orthorhombic ZnAl2GeN4(120) surface (space group Pmn21) / r²SCAN / E_surf: 2.12 J/m²
orthorhombic SrNd2Os3Si9(310) surface (space group Fmm2) / r²SCAN / E_surf: 1.38 J/m²
tetragonal Ti2TaMoC4(100) surface (space group I-4m2) / r²SCAN / E_surf: 1.65 J/m²
orthorhombic ThTaN3(011) surface (space group Pnma) / GGA-PBEsol / E_surf: 1.17 J/m²
Li2BeZnGa2As4 (space group P-4m2), (101) surface / r2SCAN+rVV10 (remark: may be polar) / E_surf: 0.92 J/m²
rhombohedral B3C26N3(01-12) surface (space group R3m) / r2SCAN+D4 (remark: may be polar) / E_surf: 2.98 J/m²
monoclinic Zr5Ge3O16(110) surface (space group C2) / r²SCAN / E_surf: 1.41 J/m²
rhombohedral YTa3C4(01-15) surface (space group R-3m) / GGA-PBEsol / E_surf: 2.07 J/m²
hexagonal InAl11O17(0001) surface (space group P63/mmc) / r²SCAN (remark: may be polar) / E_surf: 1.36 J/m²
orthorhombic NbFeSi2(021) surface (space group Pbam) / r²SCAN / E_surf: 2.01 J/m²
cubic CaY2O4(311) surface (space group Fd-3m) / r²SCAN / E_surf: 1.37 J/m²
Ni7Ga2O10 (space group P-1), (12-1) surface / r²SCAN / E_surf: 1.11 J/m²